formula, space group, system, theory, remark, result
C2Hf2NNb, "I4mm, No. 107", constrained to the Hf2ZrC2N lattice, HISS+SOC, -, calculated band gap 0.0 eV
O5SbV, "P4/nmm, No. 129", -, PBEsol+U+D3(BJ)-ATM, doubtful: it relaxed to a cell whose proportions differ from the given one's by over 8%, elastic constant C13 48.00 GPa; elastic constant C33 44.47 GPa; elastic constant C44 38.40 GPa; Poisson's ratio (Hill average) 0.279
Ba3O9PbSnZr, "P3m1, No. 156", -, hybrid DFT (HSE06), -, mean electron effective mass 0.32 electron masses
MgPt2SrZn, "I-4m2, No. 119", -, DFT-PBEsol, -, bulk modulus 88 GPa